PbSrTi2O6 (space group P4/mmm); GGA-PBE; a-axis lattice constant 3.955 angstrom; c 7.916 angstrom; density ρ 6.526 g/cm^3; avg. NN distance r_NN 2.136 angstrom; shortest Pb–neighbor distance in the first coordination shell 2.796 angstrom; distance from Pb to its farthest first-shell neighbor 2.826 angstrom
Ni3TeP3Cl3 (space group R3), +1.6% uniaxial strain along [0001]; DFT-LDA; DOS near E_F (about ±0.2 eV) 0.632 states/eV per atom; strain-induced change in total energy 0.459 meV per atom; uniaxial stress σ (positive in tension) 0.452 GPa
Co2Ni2GeSi3 (space group Pm); PET-OMat-S (machine-learned potential); G_VRH 72.40 GPa; isotropic Young's modulus in the Voigt–Reuss–Hill (VRH) scheme 190.1 GPa
In5Sb4Bi (space group I-4m2); r2SCAN+SOC (remark: doubtful: it includes the strain energy of another functional's geometry); formation energy -0.20 eV atom⁻¹
HfZrO3Te, free-standing 2D crystal, uniaxially strained by +2% along a shortest lattice vector, transverse dimensions unchanged; GGA-PBEsol; strain-induced change in total energy 3.632 meV per atom; uniaxial stress (tension positive) 2.906 N/m
Ag3Se2 (space group P-421m); LAK; calculated bandgap energy 0.00 eV
Si3CGe2 (space group Imm2), +1.5% biaxial strain in the (001) plane; rSCAN; DOS near E_F (about ±0.2 eV) 0.067 states/eV per atom
In2Te5 (diindium pentatelluride) (space group I4/m); GGA-PBEsol; m_e* 0.30 mₑ